Calculated properties

Task: estimate the r2SCAN meta-GGA result for Zn3Au3Mg in R-3, no. 148.
Answer: unscreened plasma energy of free electrons 5.35 eV, least unscreened plasma energy over polarisations 5.13 eV, plasmonic quality −ε1/ε2 at 633 nm 0.53, sunlight absorbed by an opaque piece 30 %, daylight through a 10 nm film 18 % and width of hyperbolic range 0.00 eV